Calculations on CdZnSe2 (R3m) (+3% biaxial strain in the (0001) plane, other dimensions held) with Stillinger-Weber (force field) yield a frequency of the lowest Γ-point optical mode (negative values denote imaginary frequencies) of 72.98 1/cm.